DFT results

We ran DFT-r2SCAN on SrRhSi (space group P2₁3) and found that its volume is 22.6 Å³/atom.

We ran DFT-r2SCAN on Rb₂CaO₂ (space group Ibam) and found that its net moment is 0.00 μB/atom.

We ran DFT-r2SCAN on Li₂LaSe₂I (space group P3̄m1) and found that its density is 4.56 g/cm³, its energy above competing phases is 28 meV/atom and its cohesive energy is 4.01 eV/atom.

We ran DFT-r2SCAN on Li₄Sr₃Ge₂N₆ (space group C2/m) (remark: without LO-TO splitting) and found that its top optical phonon is 750 cm-1.

When Ta₆AuGa (space group Pm3̄) (wavelength: 633, thickness: 10) is calculated with DFT-PBEsol, the least plasma energy over polarisations is 3.81 eV and the width of the hyperbolic range of photon energy is 0.00 eV.

When Cs₂RhTlH₆ (space group Fm3̄m) is calculated with G0W0 with spin-orbit coupling, the computed band gap is 2.46 eV.

When Be₃ZnPo₄ (space group R3m) is calculated with r2SCAN with spin-orbit coupling, the spin splitting at the valence edge in r2SCAN is 0.000 meV, the Rashba coefficient of the valence edge in r2SCAN is 0.00 eV Å, the spin splitting at the conduction edge in r2SCAN is 2 meV, the Rashba coefficient of the conduction edge in r2SCAN is 0.42 eV Å and the share of the conduction edge's spins on one axis in r2SCAN is 50 %.

When LiSrN (space group P4/nmm) (start: r²SCAN) is calculated with G0W0 from r2SCAN, the least direct gap by G0W0 from r2SCAN is 1.97 eV and the excess of the least direct gap over the band gap by G0W0 from r2SCAN is 0.00 eV.